Simulation summary

Within LAK on r²SCAN geometries, an O atom (bonded to 2 Ga and 1 Zn; 3.14 Å from the defect) at interstitial H (charge -1; as H on metal; nearest metals In at 1.9 Å, In at 2.0 Å, Ga at 2.7 Å, Ga at 2.8 Å and Zn at 3.0 Å) in a-InGaZnO4 (cooling rate 3 K/ps) (remark: such values missed their lab check; a learned potential made the glass; usually not the lowest form at this charge) is found to have a ¹⁷O C_Q of 5.08 MHz.